DFT results

Within HSE06, Ag2GaBSSe3 in P1 (+2% biaxial strain in the (001) plane) is found to have a theoretical band gap E_g of 2.14 eV.
ZnCd4SSe4 in Imm2 was studied in GW (G0W0@r²SCAN), where its theoretical band gap E_g equals 1.63 eV.